First-principles data

a-InGaZnO4 model prepared by cooling at 3 K/ps, O atom (bonded to 1 In, 1 Ga and 2 Zn at 1.89 to 2.08 Å), quenched structure 5, no defects | r2SCAN (remark: such values missed their lab check; a learned potential made the glass) | ¹⁷O quadrupolar coupling constant C_Q: 3.49 MHz | asymmetry ηQ of the quadrupole coupling tensor: 0.42
combined attack of HF(aq) and H3O⁺(aq) that cleaves the Si–N bond in silicon nitride modeled as the cluster Si(NH2)F2-N(SiH3)2, 3 additional explicit water molecules, 1 M preassociated etchant, associative pathway | r2SCAN-D4/SMD//B3LYP-D4 (remark: this method missed its lab check; the change with temperature is unreliable; probably overstates the barrier, as another protonated group would leave first; ωB97M-V's Si-N barriers are far below those from measured etch rates) | log10 k (Eyring, per bond, k in s⁻¹, 80 °C, 1 M preassociated etchant): 8.3
gaseous HfH(NMe2)⁻, doublet, anion of: (dimethylamido)hydridohafnium | ωB97X-D3(BJ) | zero point energy (ZPE): 2.300 eV
MoOI/Mo(321) adsorption system | optB88-vdW//rev-vdW-DF2 (remark: the same calculation in rev-vdW-DF2 missed its lab check on binding energies) | harmonic ΔG_ads at 200 °C, 10 Pa: -5.89 eV | harmonic ΔG_ads at 300 °C, 10 Pa: -5.60 eV | harmonic ΔG_ads at 400 °C, 10 Pa: -5.30 eV